With RPBE, we obtain for migration of the He interstitial in cobalt metal (Co) (space group P6₃/mmc) (ferromagnetic, at the highest saddle for diffusion along [001], He next to 6 Co) a Bader charge of He of -0.15 e, a Bader volume of He of 3.5 Å³, a magnetic moment of He of 0.02 μB and a change in total magnetic moment from the perfect crystal of -0.2 μB. Calculations on a single He atom inserted into amorphous W₂N (in one cell, at the highest saddle of the easiest endless path, with nearby atoms W 1.74, N 1.86, N 1.98 Å away) with r2SCAN (remark: a learned potential made the glass) yield a Bader charge of He of -0.09 e, a rough partial volume of He of 10.7 Å³ and a largest displacement of a host atom (one of N) of 0.50 Å.